Simulation summary

1. BaMn3O6 [C2/m]: DFT (r2SCAN) bulk modulus B0 139 GPa
2. lime (CaO): r2SCAN+U bulk modulus B0 117 GPa [experiment: bulk modulus = 112.5 GPa (rock salt, 298 K, adiabatic, from single-crystal elastic constants, ultrasonic pulse)]
3. Zr2SbAs [R3m]: DFT (r2SCAN) bulk modulus B0 112 GPa
4. In2Te2Se [Cc]: r2SCAN+rVV10 bulk modulus B0 25 GPa
5. CePd2Ga3 [P6/mmm, No. 191]: DFT (r2SCAN) bulk modulus B0 112 GPa
6. ZrRh2Cu [P4/mmm]: DFT (r2SCAN) bulk modulus B0 200 GPa
7. NiAs-type PtSb [P63/mmc]: r2SCAN+rVV10 bulk modulus B0 144 GPa
8. Cu2MgSnSe4 [I-4, No. 82]: r2SCAN+rVV10 bulk modulus B0 62 GPa
9. Hf2NiGe2 [C2/m, No. 12]: DFT (r2SCAN) bulk modulus B0 161 GPa
10. Sc3PN [Pnma, No. 62]: DFT (r2SCAN) bulk modulus B0 127 GPa
11. CsGaSe3 [P2_1/c, No. 14]: DFT-PBEsol bulk modulus B0 11 GPa
12. La3SbS6 [P2_1, No. 4]: r2SCAN+rVV10 bulk modulus B0 45 GPa
13. Nb6Mo5Os [Immm, No. 71]: DFT (r2SCAN) bulk modulus B0 236 GPa
14. KIn2Sb2 [C2/m, No. 12]: r2SCAN+rVV10 bulk modulus B0 26 GPa
15. Zr5NbC6 [C2/m, No. 12]: DFT (LDA) bulk modulus B0 262 GPa
16. PbTb2Te4 [Pnma, No. 62]: r2SCAN+rVV10 bulk modulus B0 41 GPa
17. AlTa2O6 [P4_2/mnm, No. 136]: DFT-PBEsol bulk modulus B0 249 GPa
18. Si4AsTe5 [Immm, No. 71]: r2SCAN+rVV10 bulk modulus B0 61 GPa
19. CaFe2O4-type BaLa2O4: DFT (r2SCAN) bulk modulus B0 88 GPa
20. Ag16Sn7OsSe16S8 [Pm]: r2SCAN+rVV10 bulk modulus B0 49 GPa
21. CaZrO3 [R-3, No. 148]: DFT (r2SCAN) bulk modulus B0 138 GPa [experiment: CaZrO3 (GdFeO3-type perovskite, Pnma): bulk modulus = 154 GPa (isothermal, from high-pressure compression)]
22. TaS5 [P2_1/m, No. 11]: r2SCAN+rVV10 bulk modulus B0 34 GPa
23. LaNi2Si [R-3m]: DFT (r2SCAN) bulk modulus B0 109 GPa
24. Ta5Ge3B [P63/mcm]: DFT (r2SCAN) bulk modulus B0 218 GPa